First-principles data

Within r2SCAN+U, SrCa7Mn5Ti3O22 (space group P1) is found to have a m_e* at 4° from c of 0.51 m_0, an electron effective mass at 4° from the normal to the ac plane of 0.86 m_0 and an electron m* (∥ a) of 29 m_0.